{"compound": "Si(100)-(2×1):H surface (one H per dimer atom) after substitution of Br for H at 1.7 sites/nm²", "system": "recoil ejection of SiBr from the surface, kick along the outward normal to the group SiBr as a whole, which has 3 Si-Si bonds to the surface and whose Si lies 2.08 Å below the highest atom, 1.18 nm² cell at 0 K", "method": "r2SCAN molecular dynamics", "remark": "not checked against measurements", "estimated outward kinetic energy of the ejected Si atom after a recoil of 19.06 eV [eV]": 0.04, "estimated asymptotic outward kinetic energy of SiBr for an initial recoil energy of 20.13 eV [eV]": 9.39, "estimated asymptotic outward kinetic energy of SiBr for an initial recoil energy of 22.46 eV [eV]": 12.65}